{"formula": "ordered Bi2Se0.5S2.5", "sg": "P21/m", "xc": "PBE0@PBE", "calculated direct band gap [eV]": 2.315}
{"formula": "Pb2SnTiS6", "sg": "Amm2", "xc": "rSCAN", "calculated direct band gap [eV]": 1.606}
{"formula": "TlAlPAs", "sg": "Pmm2", "case": "under 1 GPa", "xc": "hybrid DFT (HSE06)", "calculated direct band gap [eV]": 0.578}
{"formula": "BaPbZr2O6", "sg": "P4/mmm", "case": "under 6 GPa", "xc": "DFT-PBEsol", "calculated direct band gap [eV]": 3.586}
{"formula": "ordered W0.75Mo0.25O3", "sg": "Pmm2", "xc": "DFT (r2SCAN)", "calculated direct band gap [eV]": 0.685}
{"formula": "MgZnPI", "sg": "P3m1", "case": "at 4 GPa", "xc": "HSE06@PBE", "calculated direct band gap [eV]": 1.951}
{"formula": "W3MoS7Se", "sg": "P3m1", "case": "-1% equibiaxial strain in (0001)", "xc": "HSE06@PBE", "calculated direct band gap [eV]": 1.774}
{"formula": "Ga2AlSbAs2", "sg": "P3m1", "xc": "hybrid DFT (HSE06)", "calculated direct band gap [eV]": 0.487}
{"formula": "ordered Cd0.5Hg0.5S", "sg": "P3m1", "case": "uniaxially strained by +2% along [11-20], zero transverse strain", "xc": "DFT (LDA)", "remark": "doubtful: the gap is so narrow that the bands may be crossed or inverted", "calculated direct band gap [eV]": 0.141}
{"formula": "W3MoTe8", "sg": "Pmm2", "case": "-1.5% biaxial strain in the (010) plane", "xc": "HSE06@PBE", "calculated direct band gap [eV]": 1.231}
{"formula": "SnGe4SiN8", "sg": "Pm", "case": "under uniaxial strain of -1.6% in the [100] direction", "xc": "HSE06@PBE", "calculated direct band gap [eV]": 3.352}
{"formula": "Sr2AlTaO6", "sg": "P4/mmm", "xc": "DFT-PBEsol", "calculated direct band gap [eV]": 1.602}
{"formula": "ordered Ge0.5Si2.5N4", "sg": "I-4", "xc": "HSE06@PBE", "calculated direct band gap [eV]": 5.382}
{"formula": "SrMgHfTiO6", "sg": "F-43m", "case": "lattice parameters set to BaMgHfTiO6 values", "xc": "AM05", "calculated direct band gap [eV]": 1.593}
{"formula": "zinc-blende CdSe", "sg": "F-43m", "xc": "DFT-PBE", "calculated direct band gap [eV]": 0.490, "experimental value": "band gap = 1.7 eV (zincblende, 300 K)"}
{"formula": "BaTiO3", "sg": "Amm2", "case": "under 10 GPa", "xc": "hybrid DFT (HSE06)", "calculated direct band gap [eV]": 3.276, "experimental value": "BaTiO3 (P4mm) at ambient pressure: smallest direct gap = 3.05 eV (298 K, optical absorption)"}